First-principles data

compound  case  theory  remark  result
isolated system of one neutral aluminum atom and one neutral xenon atom  most stable electronic state found, E = 0 for the dissociated atoms  scalar-relativistic LDA  not checked against measurements  interatomic potential at 3.25 Å -0.164 eV; interatomic potential at 3.5 Å -0.154 eV
Al0.75Sc0.25N in the flat-layer P6_3/mmc-type hexagonal structure (planarity imposed), 12.5% of cation sites occupied by Y  zero external stress, random alloy modelled by one Al30Sc12Y6N48 SQS  DFT-PBEsol  not checked against measurements  energy relative to the wurtzite-type (B4) structure 76.8 meV per formula unit